DFT results

With HSE06, we obtain for Al<sub>3</sub>Cu<sub>2</sub>Au (P4/mmm) a density of states within about 0.2 eV of the Fermi energy of 0.144 states/eV per atom.

With r²SCAN, we obtain for CdAuKS<sub>2</sub> (P2/c) (+1% axial strain in the [100] direction) an electron effective mass of 0.43 m_0.

With r²SCAN+rVV10, we obtain for Pb<sub>2</sub>GeCl<sub>6</sub> (R-3m) (remark: without LO-TO splitting) a highest phonon wavenumber at q = 0 (without LO–TO splitting) of 216 cm-1.

Calculations on In<sub>7</sub>AsSb<sub>6</sub> (I-4m2) with LDA (remark: doubtful: it includes the strain energy of another functional's geometry) yield a formation enthalpy of -0.08 eV/atom.

When unstrained AlPt3 (L1_2, Pm-3m) is measured, a = 3.877 Å. When unstrained AlPt3 (phase not stated) is measured, the density is 17.453 g/cm³ (X-ray). With r²SCAN, we obtain for L12 AlPt<sub>3</sub> (under biaxial strain of -1% in the (111) plane) a unit cell dimension a of 3.876 Å, a crystal density of 17.47 g/cm³, an average nearest-neighbor distance of 2.724 Å, a shortest center-to-vertex distance in the Pt coordination polyhedron of 2.724 Å, a maximum first-shell bond length around platinum of 2.757 Å and a strain along the (111) plane normal of 0.806 %.

Calculations on Sr2MoO5 (C2) with HSE06 yield a volume per atom of 17.4 Å^3/atom.

With r²SCAN, we obtain for LaHfBiO6 (P312) a crystal density of 7.607 g/cm³, a unit cell dimension a of 5.516 Å, a unit cell dimension c of 5.156 Å and a mean distance between the bismuth site and the 6 closest atoms of 2.111 Å.

With HSE06, we obtain for BTe (Fmm2) ([010]–[100] shear strain: +2.25%) (remark: doubtful) an electron effective mass of 0.36 m_0.

With HSE06, we obtain for Hf<sub>6</sub>GeAs<sub>2</sub> (P-62m) (ordered, space group P-62m, 50% unlike pairs) a calculated electronic band gap of 0.00 eV.

With HSE06, we obtain for Pd<sub>5</sub>YInAsP (P4mm) a density of states within about 0.2 eV of the Fermi energy of 0.281 states/eV per atom.

With SOGGA, we obtain for SnAl<sub>3</sub>IrY<sub>3</sub>Ge (P-6) (+0.75% axial strain in the [11-20] direction) a density of states within about 0.2 eV of the Fermi energy of 0.267 states/eV per atom.

With PBEsol+DMFT, we obtain for CoFeSc<sub>4</sub> (P4/mmm) a largest long-lived d-shell local moment in the paramagnetic state of 0.402 μ_B, a maximum instantaneous local moment of a d shell of 1.642 μ_B and a quasiparticle mass enhancement 1/Z of 1.329.

With PBEsol, we obtain for Nb4CrOsB4 (P4/m) a density of states within about 0.2 eV of the Fermi energy of 0.491 states/eV per atom.

Calculations on FeCoPt5 (R3m) with EAM (force field) yield a Hill-averaged shear modulus G<sub>H</sub> of 69.24 GPa, a VRH-averaged elastic modulus E of 190.1 GPa, a C11 of 373.8 GPa, a C12 of 213.9 GPa, a C13 of 183.6 GPa and a C33 of 341.3 GPa.

Calculations on Pd<sub>5</sub>Co (P-6m2) (under biaxial strain of +0.8% in the (0001) plane) with PBEsol yield a net spin moment of 0.62 μ_B/atom.

Calculations on Pb<sub>2</sub>GaAu<sub>2</sub> (Cmc2<sub>1</sub>) (-1.5% axial strain in the [100] direction) with r²SCAN yield a density of states within about 0.2 eV of the Fermi energy of 0.277 states/eV per atom, a strain energy of 0.918 meV/atom and a σ<sub>uniaxial</sub> (tensile > 0) of -0.801 GPa.